Simulation summary

Within Boltzmann equation in r2SCAN+U, cubic CoBaRbF6 (space group #216) (temperature: 300) is found to have a directionally averaged κ_L at 300 K (BTE, r2SCAN+U) of 1.82 W/m·K, a lattice thermal conductivity along the least conductive direction at 300 K (BTE, r2SCAN+U) of 1.82 W/m·K and a κ_lat anisotropy ratio (max/min) at 300 K from BTE calculations using r2SCAN with a Hubbard U correction of 1.00.